DFT results

Calculations on Mg on Si's site next to Mg on Si's site in α-quartz SiO2 (P3221) (charge -1, spin 1/2, about C1 symmetry, nucleus: O with 1 O at 1.32 Å and 1 Si at 1.70 Å, 1.32 Å from the atom with the most spin) with r2SCAN on HSE06 geometries (remark: in a test radical the isotropic part was over 25% off the all-electron value) yield an isotropic ¹⁷O HFCC of -40.7 MHz and an axial component of the ¹⁷O hyperfine tensor, (A∥ − A_iso)/2 of -49.8 MHz.
With DD-PBE0 on HSE06 geometries, we obtain for the Ga-N pair (Ga_In–N_O) in bixbyite In2O3 (charge +3, spin 1, on the In site with 6 O at a mean 2.19 Å, about C1 symmetry, nucleus: O with 1 N at 1.25 Å and 2 In at 2.44 to 2.48 Å, 1.25 Å from the atom with the most spin) (remark: the ground state is unsure) an isotropic ¹⁷O HFCC of -26.6 MHz, an axial component of the ¹⁷O hyperfine tensor, (A∥ − A_iso)/2 of 28.1 MHz, a quadrupolar coupling constant χ of oxygen-17 of -6.90 MHz and an integrated spin magnetization in the atom's Voronoi volume of 0.615 electrons.
With DD-PBE0 on HSE06 geometries, we obtain for the Y-H pair (Y_Ge–H_i) in hexagonal GeO2 (charge +1, spin 1/2, about C1 symmetry, nucleus: O with 1 Ge at 1.70 Å and 1 Y at 2.06 Å, 3.0 Å from the atom with the most spin) (remark: a lower, rearranged state exists) an isotropic ¹⁷O HFCC of -4.37 MHz, an axial component of the ¹⁷O hyperfine tensor, (A∥ − A_iso)/2 of -2.40 MHz, a quadrupolar coupling constant χ of oxygen-17 of -6.02 MHz and an integrated spin magnetization in the atom's Voronoi volume of 0.012 electrons.
With DD-PBE0 on HSE06 geometries, we obtain for a substitutional Pd impurity at the Al site (Pd_Al) in sapphire (Al2O3) (charge 0, spin 1/2, about C1 symmetry, nucleus: O with 3 Al at 1.82 to 1.96 Å and 1 Pd at 2.14 Å, 2.14 Å from the atom with the most spin) an isotropic ¹⁷O HFCC of -77.9 MHz, an axial component of the ¹⁷O hyperfine tensor, (A∥ − A_iso)/2 of -25.3 MHz, a quadrupolar coupling constant χ of oxygen-17 of 2.32 MHz and an integrated spin magnetization in the atom's Voronoi volume of 0.141 electrons.
With DD-PBE0 on HSE06 geometries, we obtain for a substitutional Mn impurity at the Hf site (Mn_Hf) in ordered Hf0.5Zr0.5O2 (Pc) (polar orthorhombic phase, Hf and Zr in alternate (001) planes, charge -2, spin 5/2, about C1 symmetry, nucleus: O with 1 Zr at 2.04 Å, 1 Hf at 2.06 Å and 1 Mn at 2.09 Å, 2.09 Å from the atom with the most spin) an isotropic ¹⁷O HFCC of -6.45 MHz, an axial component of the ¹⁷O hyperfine tensor, (A∥ − A_iso)/2 of -0.89 MHz, a quadrupolar coupling constant χ of oxygen-17 of 1.29 MHz and an integrated spin magnetization in the atom's Voronoi volume of 0.050 electrons.
With r2SCAN on HSE06 geometries, we obtain for P on Si's site next to Ti on Hf's site in HfSiO4 (I41/amd) (charge -2, spin 1/2, about C1 symmetry, nucleus: O with 1 P at 1.57 Å, 1 Hf at 2.10 Å and 1 Ti at 2.55 Å, 2.55 Å from the atom with the most spin) (remark: in a test radical the isotropic part was over 25% off the all-electron value) an isotropic ¹⁷O HFCC of -7.14 MHz and an axial component of the ¹⁷O hyperfine tensor, (A∥ − A_iso)/2 of -0.78 MHz.
Calculations on Al on Hf's site next to In on Hf's site in monoclinic HfO2 (P21/c) (charge -1, spin 1/2, about C1 symmetry, nucleus: O with 3 Hf at 2.10 to 2.14 Å and 1 O at 2.15 Å, 2.15 Å from the atom with the most spin) with HSE06 (remark: this charge is never the stable one) yield an isotropic ¹⁷O HFCC of -71.4 MHz, an axial component of the ¹⁷O hyperfine tensor, (A∥ − A_iso)/2 of -61.6 MHz, a quadrupolar coupling constant χ of oxygen-17 of -4.85 MHz, an asymmetry parameter η of 0.31, an integrated spin magnetization in the atom's Voronoi volume of 0.369 electrons and a s-orbital spin population in the atom's PAW sphere of 0.011 electrons.
With r2SCAN on HSE06 geometries, we obtain for a substitutional S impurity at the O site (S_O) in tetragonal rutile SnO2 (charge +1, spin 1/2, about C2v symmetry, nucleus: O with 3 Sn at 2.07 to 2.08 Å, 2.9 Å from the atom with the most spin, mean of 4 alike) (remark: this charge is never the stable one; in a test radical the isotropic part was over 25% off the all-electron value) an isotropic ¹⁷O HFCC of -4.28 MHz and an axial component of the ¹⁷O hyperfine tensor, (A∥ − A_iso)/2 of -5.54 MHz.
With r2SCAN on HSE06 geometries, we obtain for the N-Sn pair (N_O–Sn_Ga) in beta-Ga2O3 (charge +1, spin 1/2, on the Ga site with 6 O at a mean 2.00 Å and the O site with 3 Ga at a mean 1.87 Å, about Cs symmetry, nucleus: O with 3 Ga at 1.84 to 1.97 Å, 2.91 Å from the atom with the most spin) (remark: in a test radical the isotropic part was over 25% off the all-electron value) an isotropic ¹⁷O HFCC of -8.04 MHz and an axial component of the ¹⁷O hyperfine tensor, (A∥ − A_iso)/2 of -6.43 MHz.
With DD-PBE0 on HSE06 geometries, we obtain for Ge on Zr's site next to Ge on Zr's site in monoclinic ZrO2 (P21/c) (charge -1, spin 1/2, about C1 symmetry, nucleus: O with 3 Zr at 2.13 to 2.18 Å, 2.54 Å from the atom with the most spin) (remark: this charge is never the stable one) an isotropic ¹⁷O HFCC of -71.0 MHz, an axial component of the ¹⁷O hyperfine tensor, (A∥ − A_iso)/2 of -12.9 MHz, a quadrupolar coupling constant χ of oxygen-17 of -0.62 MHz and an integrated spin magnetization in the atom's Voronoi volume of 0.093 electrons.
With HSE06, we obtain for a substitutional Y impurity at the La site (Y_La) in A-La2O3 (charge +1, spin 1/2, about C1 symmetry, nucleus: O with 5 La at 2.77 to 2.85 Å, 1 Y at 2.92 Å and 6 O at 2.96 to 3.14 Å, with the most spin) an isotropic ¹⁷O HFCC of -36.9 MHz, an axial component of the ¹⁷O hyperfine tensor, (A∥ − A_iso)/2 of -121 MHz, a quadrupolar coupling constant χ of oxygen-17 of -15.7 MHz, an asymmetry parameter η of 0.03, an integrated spin magnetization in the atom's Voronoi volume of 0.856 electrons and a s-orbital spin population in the atom's PAW sphere of 0.011 electrons.
Calculations on the Ge-vacancy pair (Ge_Y–V_O) in cubic Y2O3 (Ia-3) (charge -2, spin 1/2, on the Y site with 6 O at a mean 2.28 Å, about C1 symmetry, nucleus: O with 4 Y at 2.27 to 2.36 Å, 3.7 Å from the atom with the most spin) with HSE06 yield an isotropic ¹⁷O HFCC of -8.15 MHz, an axial component of the ¹⁷O hyperfine tensor, (A∥ − A_iso)/2 of -2.65 MHz, a quadrupolar coupling constant χ of oxygen-17 of 0.77 MHz, an asymmetry parameter η of 0.88, an integrated spin magnetization in the atom's Voronoi volume of 0.034 electrons and a s-orbital spin population in the atom's PAW sphere of 0.001 electrons.
With DD-PBE0 on HSE06 geometries, we obtain for a substitutional Ni impurity at the Ti site (Ni_Ti) in anatase TiO2 (I41/amd) (charge +2, spin 1, about C2 symmetry, nucleus: O with 1 Ni at 1.84 Å and 2 Ti at 1.98 to 1.99 Å, 2.59 Å from the atom with the most spin, mean of 2 alike) (remark: a lower, rearranged state exists) an isotropic ¹⁷O HFCC of -0.43 MHz, an axial component of the ¹⁷O hyperfine tensor, (A∥ − A_iso)/2 of -3.30 MHz, a quadrupolar coupling constant χ of oxygen-17 of -7.75 MHz and an integrated spin magnetization in the atom's Voronoi volume of 0.008 electrons.
With r2SCAN on HSE06 geometries, we obtain for vanadium (V, which isn't a vacancy) on Ti's site in tetragonal SrTiO3 (I4/mcm) (charge 0, spin 1/2, about C1 symmetry, nucleus: O with 1 V at 1.93 Å, 1 Ti at 1.96 Å and 2 Sr at 2.67 to 2.73 Å, 1.93 Å from the atom with the most spin) (remark: some of the distortion may be the host's own; in a test radical the isotropic part was over 25% off the all-electron value) an isotropic ¹⁷O HFCC of -0.51 MHz and an axial component of the ¹⁷O hyperfine tensor, (A∥ − A_iso)/2 of -4.47 MHz.
With PBEsol on HSE06 geometries, we obtain for the N-H pair (N_O–H_i) in MgO (charge +1, spin 1/2, about Cs symmetry, nucleus: O with 6 Mg at 2.10 to 2.12 Å, 2.96 Å from the atom with the most spin, mean of 2 alike) an isotropic ¹⁷O HFCC of -0.41 MHz, an axial component of the ¹⁷O hyperfine tensor, (A∥ − A_iso)/2 of -3.32 MHz, a quadrupolar coupling constant χ of oxygen-17 of 0.36 MHz and an integrated spin magnetization in the atom's Voronoi volume of 0.020 electrons.